Calculated properties

| Compound | Symmetry | Theory | Energy above the convex hull [meV/atom] | Atomisation energy per atom [eV atom⁻¹] | Mass density [g/cm^3] |
|---|---|---|---|---|---|
| monoclinic K$_2$RuO$_2$F$_4$ | C2/m | DFT-r2SCAN | 10 | 4.07 | 3.64 |